Q: What does r²SCAN+rVV10 give for amorphous Ge23Te77 (remark: a learned potential made the glass)?
A: The density is 5.397 g/cm³, the Young's modulus is 19.4 GPa, the mean coordination is 2.58 and the formation energy is 0.0761 eV/atom.

Task: estimate the r²SCAN with HSE06's shift result for amorphous Al0.48Zr0.31La0.21O1.352N0.202 (remark: a learned potential made the glass).
Answer: calculated Tauc gap 4.24 eV and refractive index at 633 nm 2.035

Task: estimate the r²SCAN+rVV10 result for amorphous 67.5ZnO·32.5In2O3 (remark: a learned potential made the glass).
Answer: density 6.377 g/cm³, Young's modulus 102 GPa, mean coordination of the cations 4.87, mean bond length 2.081 Å and formation energy -1.66 eV/atom

Q: What does r²SCAN+rVV10 give for amorphous 63Ta2O5·37Ga2O3 (remark: a learned potential made the glass)?
A: The density is 6.745 g/cm³, the Young's modulus is 88.5 GPa, the mean coordination of the cations is 5.19, the mean bond length is 1.933 Å and the formation energy is -2.70 eV/atom.